First-principles data

| Formula | System | Method | Remark | Oxygen-17 isotropic hyperfine coupling (HFC) [MHz] | Smallest-magnitude principal value of the ¹⁷O hyperfine tensor [MHz] | Principal ¹⁷O HFCC (middle in magnitude) [MHz] | Largest-magnitude principal value of the ¹⁷O hyperfine tensor [MHz] |
|---|---|---|---|---|---|---|---|
| reduced-density amorphous InGaZnO4 (ρ = 4.75 g cm⁻³) | O atom (neighbours In at 2.04 Å (which has 4 O), In at 2.13 Å (5 O), In at 2.18 Å (6 O); 3.41 Å from the defect) at an O vacancy (charge +1; the missing O was bonded to 3 In; nearest metals In at 2.1 Å, In at 2.3 Å, In at 2.5 Å, Ga at 3.2 Å and Zn at 3.6 Å) | HSE06 on r2SCAN geometries | not checked against measurements; a learned potential made the glass; it may ionize in a larger cell; this form is never the stable one in HSE06 | -61.8 | -57.2 | -57.5 | -70.9 |
| amorphous oxide with a metal composition of In:Ga:Zn = 1:2:1 | O atom (neighbours Ga at 1.83 Å (which has 4 O), Ga at 1.87 Å (4 O), Zn at 1.97 Å (4 O); 2.59 Å from the defect) at interstitial H (charge 0; as H on metal; nearest metals Zn at 1.9 Å, Ga at 2.7 Å, Ga at 3.0 Å, Ga at 3.2 Å and Zn at 3.4 Å) | HSE06 on r2SCAN geometries | a learned potential made the glass; the structure isn't a minimum in HSE06; this form is never the stable one in HSE06 | -32.5 | -26.2 | -26.5 | -44.6 |
| Ga-Zn-O in the amorphous phase (Ga:Zn at. ratio 5:1) | O atom (neighbours Ga at 1.86 Å (which has 4 O), Ga at 1.90 Å (4 O), Ga at 1.97 Å (3 O); 2.76 Å from the defect) at an O vacancy (charge +1; the missing O was bonded to 2 Ga and 1 Zn; nearest metals Ga at 1.8 Å, Zn at 2.0 Å, Ga at 2.7 Å, Ga at 3.2 Å and Ga at 3.7 Å) | DFT-r2SCAN | not checked against measurements; a learned potential made the glass; this form is never the stable one in HSE06 | -81.0 | -67.0 | -67.0 | -109 |
| amorphous oxide with a metal composition of In:Ga:Zn = 1:3:6 | O atom (neighbours Zn at 1.94 Å (which has 4 O), Zn at 1.97 Å (5 O), Zn at 2.02 Å (4 O), In at 2.13 Å (4 O); 3.2 Å from the defect) at an O vacancy (charge +1; the missing O was bonded to 1 In, 1 Ga and 1 Zn; nearest metals In at 2.1 Å, Ga at 2.2 Å, Zn at 2.4 Å, Zn at 3.2 Å and Ga at 3.2 Å) | DFT-r2SCAN | not checked against measurements; a learned potential made the glass; it may ionize in a larger cell; this form is never the stable one in HSE06 | -48.7 | -41.8 | -42.0 | -62.4 |
| In-Ga-O in the amorphous phase (In:Ga at. ratio 1:2) | O atom (neighbours Ga at 1.97 Å (which has 4 O), Ga at 2.02 Å (5 O), In at 2.17 Å (6 O), Ga at 2.24 Å (4 O); 2.66 Å from the defect) at an O vacancy (charge +1; the missing O was bonded to 3 Ga; nearest metals Ga at 1.6 Å, Ga at 1.9 Å, Ga at 2.2 Å, In at 3.2 Å and Ga at 3.7 Å) | DFT-r2SCAN | not checked against measurements; a learned potential made the glass; this form is never the stable one in HSE06 | -115 | -95.0 | -96.0 | -155 |
| In-Ga-O in the amorphous phase (In:Ga at. ratio 2:1) | O atom (neighbours In at 2.07 Å (which has 6 O), In at 2.20 Å (6 O), In at 2.24 Å (6 O), In at 2.42 Å (5 O); 2.53 Å from the defect) at an O vacancy (charge +1; the missing O was bonded to 2 In and 1 Ga; nearest metals Ga at 1.9 Å, In at 2.0 Å, In at 2.7 Å, In at 3.3 Å and In at 3.5 Å) | HSE06 on r2SCAN geometries | not checked against measurements; a learned potential made the glass; it may ionize in a larger cell; this form is never the stable one in HSE06 | -60.9 | -52.1 | -52.3 | -78.4 |
| amorphous oxide with a metal composition of In:Ga:Zn = 4:2:3 | O atom (neighbours Zn at 1.98 Å (which has 4 O), In at 2.06 Å (4 O), In at 2.18 Å (6 O), In at 2.20 Å (6 O); 3.22 Å from the defect) at an O vacancy (charge +1; the missing O was bonded to 3 In and 1 Zn; nearest metals Zn at 2.0 Å, In at 2.1 Å, In at 2.5 Å, In at 3.0 Å and Zn at 3.6 Å) | HSE06 on r2SCAN geometries | not checked against measurements; a learned potential made the glass; it may ionize in a larger cell; this form is never the stable one in HSE06 | -39.1 | -31.9 | -32.0 | -53.4 |
| amorphous oxide with a metal composition of In:Ga:Zn = 2:3:1 | O atom (neighbours Ga at 1.84 Å (which has 5 O), Zn at 2.00 Å (5 O), In at 2.20 Å (5 O), In at 2.20 Å (6 O); 2.96 Å from the defect) at an O vacancy (charge +1; the missing O was bonded to 2 In and 2 Ga; nearest metals In at 2.0 Å, In at 2.4 Å, Ga at 2.4 Å, Ga at 2.7 Å and Zn at 3.1 Å) | LAK on r2SCAN geometries | not checked against measurements; a learned potential made the glass; it may ionize in a larger cell; this form is never the stable one in HSE06 | -54.0 | -46.8 | -46.9 | -68.3 |
| In-Zn-O in the amorphous phase (In:Zn at. ratio 2:1) | O atom (neighbours In at 2.10 Å (which has 6 O), In at 2.10 Å (6 O), Zn at 2.14 Å (5 O), In at 2.18 Å (4 O); 2.84 Å from the defect) at an O vacancy holding one H (charge 0; as H on metal; the missing O was bonded to 2 In and 1 Zn; nearest metals In at 2.0 Å, In at 2.0 Å, Zn at 3.0 Å, Zn at 3.3 Å and In at 3.7 Å) | HSE06 on r2SCAN geometries | not checked against measurements; a learned potential made the glass; it may ionize in a larger cell; this form is never the stable one in HSE06 | -77.0 | -64.0 | -64.0 | -103 |
| amorphous oxide with a metal composition of In:Ga:Zn = 1:1:2 | O atom (neighbours Zn at 1.99 Å (which has 4 O), In at 2.07 Å (4 O), In at 2.17 Å (6 O); 2.83 Å from the defect) at an O vacancy (charge +1; the missing O was bonded to 2 In and 1 Ga; nearest metals In at 2.1 Å, Ga at 2.5 Å, In at 2.6 Å, Zn at 3.1 Å and In at 4.0 Å) | HSE06 on r2SCAN geometries | not checked against measurements; a learned potential made the glass; this form is never the stable one in HSE06 | -45.6 | -34.3 | -35.7 | -66.9 |
| amorphous oxide with a metal composition of In:Ga:Zn = 4:1:1 | O atom (neighbours Ga at 1.86 Å (which has 4 O), In at 2.10 Å (5 O), In at 2.20 Å (6 O); 2.3 Å from the defect) at interstitial H (charge 0; as H on metal; nearest metals In at 2.2 Å, In at 2.6 Å, Ga at 2.6 Å, In at 2.7 Å and In at 3.0 Å) | HSE06 on r2SCAN geometries | a learned potential made the glass; the structure isn't a minimum in HSE06; this form is never the stable one in HSE06 | -20.3 | -8.8 | -9.3 | -42.8 |
| amorphous In-Ga oxide (In:Ga = 1:1) | O atom (neighbours Ga at 1.84 Å (which has 4 O), In at 2.12 Å (5 O), In at 2.20 Å (5 O); 2.53 Å from the defect) at an O vacancy (charge +1; the missing O was bonded to 2 In and 1 Ga; nearest metals In at 1.9 Å, In at 2.0 Å, Ga at 2.3 Å, Ga at 3.6 Å and Ga at 3.6 Å) | DFT-r2SCAN | not checked against measurements; a learned potential made the glass; this form is never the stable one in HSE06 | -49.2 | -41.1 | -41.4 | -65.2 |
| Ga-Zn-O in the amorphous phase (Ga:Zn at. ratio 1:1) | O atom (neighbours Ga at 1.84 Å (which has 3 O), Ga at 1.98 Å (5 O), Zn at 1.98 Å (4 O); 2.78 Å from the defect) at an O vacancy holding one H (charge 0; as H on metal; the missing O was bonded to 2 Ga and 1 Zn; nearest metals Ga at 1.6 Å, Ga at 2.0 Å, Zn at 2.2 Å, Ga at 3.3 Å and Ga at 3.5 Å) | LAK on r2SCAN geometries | not checked against measurements; a learned potential made the glass; it may ionize in a larger cell; this form is never the stable one in HSE06 | -79.0 | -67.0 | -67.0 | -104 |
| amorphous Ga-Zn oxide (Ga:Zn = 1:2) | O atom (neighbours Ga at 1.87 Å (which has 4 O), Zn at 2.01 Å (4 O), Zn at 2.03 Å (5 O), Zn at 2.36 Å (4 O); 2.66 Å from the defect) at interstitial H (charge 0; as H on metal; nearest metals Zn at 1.6 Å, Zn at 1.7 Å, Ga at 2.6 Å, Zn at 2.7 Å and Zn at 2.9 Å) | HSE06 on r2SCAN geometries | a learned potential made the glass; the structure isn't a minimum in HSE06; this form is never the stable one in HSE06 | -20.2 | -4.5 | -4.7 | -51.3 |
| amorphous In-Ga oxide (In:Ga = 1:5) | O atom (neighbours Ga at 1.84 Å (which has 4 O), Ga at 1.89 Å (3 O), Ga at 2.13 Å (4 O); 2.36 Å from the defect) at an O vacancy holding one H (charge 0; as H on metal; the missing O was bonded to 3 Ga; nearest metals Ga at 1.6 Å, Ga at 1.9 Å, Ga at 2.3 Å, Ga at 3.4 Å and Ga at 3.6 Å) | HSE06 on r2SCAN geometries | not checked against measurements; a learned potential made the glass; this form is never the stable one in HSE06 | -44.1 | -32.1 | -33.0 | -67.3 |
| amorphous In-Ga-Zn oxide (In:Ga:Zn = 5:1:6) | O atom (neighbours Ga at 1.80 Å (which has 3 O), Zn at 2.10 Å (4 O), In at 2.32 Å (6 O), In at 2.34 Å (6 O); 2.58 Å from the defect) at an O vacancy (charge +1; the missing O was bonded to 1 In, 1 Ga and 2 Zn; nearest metals Ga at 1.7 Å, Zn at 1.8 Å, Zn at 2.0 Å, In at 2.6 Å and Zn at 3.3 Å) | DFT-r2SCAN | not checked against measurements; a learned potential made the glass; this form is never the stable one in HSE06 | -26.4 | -16.1 | -16.3 | -46.9 |